Computed values

- rhombohedral Ni2Se3 [No. 148]: r2SCAN calculated band gap 0.00 eV
- triclinic Ge3SbO4F3 [No. 1]: r2SCAN calculated band gap 2.56 eV
- orthorhombic ZrSnTe4 [No. 36], +1.5% uniaxial strain along [010]: HSE06+D3 calculated band gap 0.69 eV
- monoclinic C18H10Br2N2O4 [No. 14], at 0.5 GPa: r2SCAN+D3(BJ) (remark: doubtful: the cell's symmetry or starting geometry may have kept it from a lower structure) calculated band gap 0.00 eV
- tetragonal AuTaF6 [No. 132], on the lattice of AgTaF6: HSE06 calculated band gap 3.69 eV
- tetragonal Pt9AuSn2 [No. 123], +1% biaxial strain in the (001) plane: HSEsol calculated band gap 0.00 eV
- orthorhombic RuAs4 [No. 20]: PBEsol calculated band gap 0.19 eV
- rhombohedral Y2ScGaO6 [No. 148]: GW (G0W0@HSE06) calculated band gap 6.79 eV
- antiperovskite Ca3SnO [No. 221]: HSE12s (remark: doubtful) calculated band gap 0.40 eV
- monoclinic VZrS2Se2 [No. 12]: r2SCAN+rVV10 calculated band gap 0.00 eV
- monoclinic SbAs3Te6 [No. 11]: r2SCAN0 calculated band gap 1.40 eV
- tetragonal La2Y2O4I3Br [No. 107]: optB88-vdW calculated band gap 3.31 eV
- C10H12N4O5S [P1]: mBJ calculated band gap 4.09 eV
- C28H22O2S4 [P21/c]: SCC-DFTB+LJ (tight binding) calculated band gap 1.33 eV
- ScNbRuIn [P4mm], +1.6% uniaxial strain along [100]: PBEsol calculated band gap 0.00 eV
- trigonal Ga5AlP5As [No. 156]: HSE06 calculated band gap 1.86 eV